DFT results

HSE06 gives a Si dangling bond (backed by three Si) with added O near the interface of HfSiO4 on Si(001) (0.6 Å into the Si from interface 2, the lower (001) face of Si against HfSiO4) (remark: one site in one model; one charge is only metastable; a lower structure may be missing; the passivant also bonds to other atoms; the defect moves or rebonds away from this site; includes a wider rearrangement of the stack; its rebonding leaves an atom further out short of a bond; this method missed its lab check) an energy of the +1/-1 charge transition level above the valence-band maximum of silicon of -0.02 eV.
r²SCAN predicts that interstitial hydrogen near the interfaces of a ZrO2/SiO2 bilayer dielectric on Si(001) (0.7 Å into a-SiO2 from interface 2 (first SiO2-ZrO2 interface), bonded to 1 O for q = +1, to 2 Zr for q = -1) (remark: one site in one model; one charge is only metastable; the H stays a proton, with its electrons on the stack's own atoms; its depth differs with its charge; the same calculation in HSE06 missed its lab check) has an energy of the 0/-1 charge transition level above the valence-band maximum of silicon of -0.41 eV.
HISS predicts that interstitial H near the interface of SiO2 on Si(001) (2.7 Å into the amorphous SiO2 from interface 1, bonded to 1 O at charge +1, bonded to 1 Si at charge -1) (remark: one site in one model; one charge is only metastable; its depth differs with its charge; the same calculation in HSE06 missed its lab check) has an energy of the +1/0 charge transition level above the valence-band maximum of silicon of 1.59 eV.
TASK predicts that the H-decorated O vacancy close to the interface of HfO2 on Si(001) (1.1 Å into amorphous HfO2 from interface 1, the upper Si(001) face against HfO2) (remark: one site in one model; one charge is only metastable; the same calculation in HSE06 missed its lab check) has an energy of the +1/0 charge transition level above the valence-band maximum of silicon of 1.40 eV.
r²SCAN gives a Si vacancy near the interface of Si2N2O on Si(001) (5.2 Å into the Si from interface 1, at a site bonded to 4 Si) (remark: one site in one model; a nearby site is lower; a lower state of another sort isn't counted; the same calculation in HSE06 missed its lab check) an energy of the 0/-1 charge transition level above the valence-band maximum of silicon of 0.70 eV.
r²SCAN gives interstitial O near the interface of Hf0.5Zr0.5O2/SiO2 on Si(001) (0.1 Å into the Si from interface 4, the lower (001) face of Si against SiO2, bonded to 2 Si at charge 0, bonded to 2 Si at charge -2) (remark: one site in one model; one charge is only metastable; the defect moves or rebonds away from this site; not converged with the cell's size; the same calculation in HSE06 missed its lab check) an energy of the 0/-1 charge transition level above the valence-band maximum of silicon of 1.80 eV.
r²SCAN gives a Si vacancy near the interface of Si4O5N2 on Si(001) (1.0 Å into the Si from interface 1) (remark: one site in one model; one charge is only metastable; its rebonding leaves an atom further out short of a bond; the same calculation in HSE06 missed its lab check) an energy of the +2/+1 charge transition level above the valence-band maximum of silicon of -0.28 eV.
r²SCAN gives N substituting for Si near the interface between Si3N4 and Si(001) (4.3 angstroms inside the silicon from interface 1) (remark: one site in one model; one charge is only metastable; the same calculation in HSE06 missed its lab check) an energy of the +1/0 charge transition level above the valence-band maximum of silicon of 0.80 eV.
r²SCAN predicts that As_Si at a Si dangling bond with two Si and one O back-bonds near the Si(001)/Al2O3 interface (0.6 Å from the bottom Al2O3/Si(001) interface (interface 2), on the Si side) (remark: one site in one model; one charge is only metastable; the same calculation in HSE06 missed its lab check) has an energy of the 0/-1 charge transition level above the valence-band maximum of silicon of -0.38 eV.